[rev-vdW-DF2] Cd₄Br₃Cl₅ (Pm) (remark: doubtful: it includes the strain energy of another functional's geometry): formation energy from the elements = -1.2 eV per atom
[HSE06] SnTiGe₂Te₂ (P4mm), under uniaxial strain of +2.4% in the [001] direction (remark: without LO-TO splitting): maximum zone-center phonon frequency (no LO-TO splitting) = 223 cm^-1
[optB88-vdW] SrAuCuSi₂ (I-4m2), under uniaxial strain of +0.8% in the [001] direction: density of electronic states g(E) within roughly 0.2 eV on either side of the Fermi level = 0.316 states/eV per atom, ΔE vs. the undeformed cell = 0.356 meV atom⁻¹, uniaxial tensile stress (negative in compression) = 0.867 GPa
[HISS] CrAu5 (C2/m) (remark: not the ground state): mean atomic volume = 17 Å3/atom
[PBEsol] AgInS₂ (R3m): calculated bandgap energy = 0.0 eV; vs experiment: AgInS2 (phase not stated): band gap 1.95 eV
[PET-OMat-S (machine-learned potential)] ScGaAl₂N₄ (P3m1): c44 = 68.06 GPa, polycrystalline Poisson's ratio ν (Hill average) = 0.283, longitudinal sound velocity v_l (polycrystalline) = 8.401 km s⁻¹, polycrystalline transverse sound velocity = 4.621 km s⁻¹, elastic Debye temperature θ_D = 671.9 K
[HSE06] BaSn₂O₃ (C2/c), [001]–[010] shear strain: +0.75%: calculated bandgap energy = 1.7 eV
[rVV10] Mn₂F₃I (Cm) (remark: not the ground state): magnetic moment per atom = 1.7 Bohr magnetons per atom